Computed values

Formula; Space group; System; Method; Remark; Result; expt.
intermetallic La2Au3Zn6; P31m, #157; -; r²SCAN+D4; -; density of states within about 0.4 eV of the Fermi level 0.545 states/eV per atom; -
titanium tantalum aluminum carbide (Ti5TaAl2C4); P-3m1, #164; neutral vacant titanium site (site 3 of 3), 48-atom cell, chemical potentials of the pure elements; DFT-r2SCAN; -; defect formation energy 7.7 eV; -
S5 Te1 Zr3; P31m, #157; -; PET-MAD-S 1.6+D3(BJ) (machine-learned potential); -; "shear modulus (Hill average) 18.49 GPa; Young's modulus (Hill average) 45.74 GPa; elastic constant C11 120.9 GPa; elastic constant C12 21.55 GPa; elastic constant C13 8.29 GPa; elastic constant C33 22.85 GPa"; -
strontium magnesium indium germanide (SrMg2InGe); I4mm, #107; neutral magnesium on the indium site, 25-atom cell, chemical potentials of the pure elements; WC; -; defect formation energy 0.7 eV; -
Ba3 N2 O1 Zn1(110) surface; P4/mmm, #123; 14.4 Å slab; HISS; -; calculated band gap 1.6 eV; -
Sc3Pt4In; R-3m; (10-10) surface, 4.0 Å film; r²SCAN+SOC; -; density of states within about 0.2 eV of the Fermi level 0.609 states/eV per atom; -
intermetallic TaCoCuAl(110) surface; P4mm, #99; 8.0 Å slab; DFT-r2SCAN; -; surface energy 2.1 J/m2; -
TaMoS3Se; P-3m1; neutral Mo vacancy, 36-atom cell; optB88-vdW; -; density of states within about 0.4 eV of the Fermi level 0.385 states/eV per atom; -
BeCd2O3; Cmc21; (110) surface, 10.0 Å film; HSE12; -; calculated band gap 2.2 eV; -
Be1 C1 N2; -; (100) surface slab, ~9 Å thick, indexed on the ordered crystal's axes, outermost C replaced by Ge; WC; -; electron affinity 4.1 eV; -
Nb(10-10) surface; P6_3/mmc, #194; 4.7 Å slab; vdW-DF3-opt1; doubtful: it includes the strain energy of another functional's geometry; surface energy 2.3 J/m2; Nb (Im-3m): mean surface energy = 2.1 J/m² (high temperature, printed temperature unit doubtful)
calcium iridium cobalt silicide (CaIrCoSi2); I-4m2, #119; neutral calcium on the iridium site, simulation box of 25 atoms; r²SCAN+rVV10; -; density of states within about 0.4 eV of the Fermi level 0.487 states/eV per atom; -